When the fourth intermediate in the aqueous cleavage of the Si-H bond of SiH2(NH2)-H (a cluster model of hydrogen-rich nitride or polysilazane) by OH⁻ (3 further explicit waters, etchant at 1 mol/L, associative path; at this point: with the bond broken and a new group on the center) is calculated with ωB97M-V/SMD//B3LYP-D4, the intrinsic atomic orbital charge on the central Si is 1.34 e and the intrinsic atomic orbital charge on the leaving H is -0.58 e.
We ran ωB97M-V/SMD//B3LYP-D4 on the second intermediate in the aqueous cleavage of the Si-Ge bond of SiH(OH)2-GeH3 (a cluster model of SiGe) by F⁻ with NH4⁺ (3 further explicit waters, etchant at 1 mol/L, its parts already together, associative path; at this point: with the bond broken and a new group on the center) and found that its intrinsic atomic orbital charge on the central Si is 1.73 e, its intrinsic atomic orbital charge on the leaving Ge is -0.37 e and its Si-F Wiberg bond order (new bond) is 0.62.
We ran ωB97M-V/SMD//B3LYP-D4 on the fourth transition state in the aqueous cleavage of the Si-Si bond of SiF3-SiF3 (a cluster model of silicon) by F⁻ (3 further explicit waters, etchant at 1 mol/L, associative path; at this point: H transfer) and found that its intrinsic atomic orbital charge on the central Si is 2.07 e and its intrinsic atomic orbital charge on the leaving Si is 1.09 e.
We ran ωB97M-V/SMD//B3LYP-D4 on the third intermediate in the aqueous cleavage of the Si-Ge bond of SiH-Ge at a corner of a ten-atom cage cut from silicon and capped with H, as on a (111) face, with Si elsewhere (a cluster model of SiGe) by F⁻ (3 further explicit waters, etchant at 1 mol/L, associative path; at this point: with the bond broken and a new group on the center) and found that its intrinsic atomic orbital charge on the central Si is 0.74 e and its intrinsic atomic orbital charge on the leaving Ge is -0.40 e.
When the third activated complex of the reaction in which an aqueous NH₂O⁻ ion breaks the silicon–germanium bond of the SiGe model compound Si(GeH₃)₂(OH)-GeH₃ (3 further explicit waters, etchant at 1 mol/L, associative path; at this point: H transfer) is calculated with ωB97M-V/SMD//B3LYP-D4, the intrinsic atomic orbital charge on the central Si is 1.10 e and the intrinsic atomic orbital charge on the leaving Ge is -0.13 e.